Calculated properties

Task: estimate the PBEsol result for the band of the C-C stretch of CH3 bonded to C (mixed with the C-C stretch of CH2 bonded to C and Si; one mode per cell) at the reacting site after the step O-H* + Si(nPr)Cl3 → O-Si(nPr)Cl2* + HCl on hydroxylated α-Al2O3(0001) surface with 15.3 bridging OH groups per nm² (simulation cell of 1.4 nm²) (remark: the product may have lower forms).
Answer: ⟨d⟩ of the stretching bonds 1.522 angstrom

Task: estimate the PBEsol result for the band of the Si-N stretch of NH2 bonded to Hf and Si (3 modes per cell) at the reacting site before the step N-H* + N-Hf(NH2)3* → (N)2Hf(NH2)2* + NH3 (earlier: HfCl4 binds at N-H and loses Cl as HCl, then NH3 replaces the grafted group's Cl with NH2, releasing HCl (three times)) on β-Si3N4(0001) functionalized with NH2 at 6.0/nm² and NH at 6.0/nm² (simulation cell of 1.5 nm²).
Answer: ⟨d⟩ of the stretching bonds 1.772 angstrom